trigonal Al3CoCu2(11-20) slab in P3m1, no. 156, 6.8 Å film by DFT (PBEsol) -> surface energy 1.60 J/m²